W thermal ALD on W(110) with WF6 as the precursor and NH3 as the co-reactant, doses: 10 Pa for 2 s then 100 Pa for 10 s, with 5 s purges by a mean-field microkinetic model on RPBE//rev-vdW-DF2 (worse than guessing on published processes) (remark: this model missed its lab check; saturation is unsure, as dense layers rebuild the surface; etching; that may be false, as this functional puts deposition too far uphill; etching may be this functional's error) -> net W GPC at 400 °C -1.2 atoms/nm²